compound & functional & remark & result \\
\hline
diamond-cubic Si Σ17 (334)/[1$\bar{1}$0] symmetric tilt GB & r2SCAN & not checked against measurements; may depend on the cell's size & separation energy per unit area with respect to the crystal's relaxed free surfaces 2.46 J/m² \\
Σ5 (430)/(100)[001] asymmetric tilt grain boundary in rock-salt MgO & r2SCAN & not checked against measurements & separation energy per unit area with respect to the crystal's relaxed free surfaces 1.48 J/m²; work of separation of the perfect crystal along the grain boundary planes 3.29 J/m² \\
Σ93 (825)[11-2] symmetric tilt grain boundary in fcc Al & r2SCAN & not checked against measurements & separation energy per unit area with respect to the crystal's relaxed free surfaces 1.59 J/m²; work of separation of the perfect crystal along the grain boundary planes 2.22 J/m² \\
(221) twin boundary in m-HfO$_2$ & r2SCAN & not checked against measurements & separation energy per unit area with respect to the crystal's relaxed free surfaces 2.20 J/m²; work of separation of the perfect crystal along the grain boundary planes 3.91 J/m² \\
twin boundary on the (50$\bar{5}$2) plane of WC-structure WC & r2SCAN & not checked against measurements & separation energy per unit area with respect to the crystal's relaxed free surfaces 4.33 J/m²; work of separation of the perfect crystal along the grain boundary planes 7.93 J/m² \\
symmetric Σ25 (534) [11$\bar{2}$] tilt boundary in bcc iron & r2SCAN & not checked against measurements; r2SCAN probably overstates its magnetism & separation energy per unit area with respect to the crystal's relaxed free surfaces 4.11 J/m² \\
twin boundary along (431) in the β phase of tin & r2SCAN & not checked against measurements; r2SCAN puts another bulk phase lower; a lower structure may exist & separation energy per unit area with respect to the crystal's relaxed free surfaces 0.85 J/m² \\
the (20-21) twin boundary in WC-type MoP & r2SCAN & not checked against measurements & separation energy per unit area with respect to the crystal's relaxed free surfaces 2.87 J/m²; work of separation of the perfect crystal along the grain boundary planes 4.47 J/m² \\
Σ41 (540)[001] symmetric tilt grain boundary in bcc W & r2SCAN & not checked against measurements & separation energy per unit area with respect to the crystal's relaxed free surfaces 5.55 J/m²; work of separation of the perfect crystal along the grain boundary planes 7.50 J/m² \\
Σ3 (441)//(225) asymmetric [1$\bar{1}$0] tilt boundary of a rock-salt TiN bicrystal & r2SCAN & not checked against measurements & separation energy per unit area with respect to the crystal's relaxed free surfaces 4.36 J/m²; work of separation of the perfect crystal along the grain boundary planes 5.84 J/m² \\
Σ37 (750)[001] symmetric tilt grain boundary in bcc Nb & r2SCAN & not checked against measurements & separation energy per unit area with respect to the crystal's relaxed free surfaces 3.85 J/m²; work of separation of the perfect crystal along the grain boundary planes 4.65 J/m² \\
the Σ33 (225)[1-10] symmetric tilt grain boundary in fcc Ag & r2SCAN & not checked against measurements; a lower structure may exist; may depend on the cell's size & separation energy per unit area with respect to the crystal's relaxed free surfaces 1.74 J/m² \\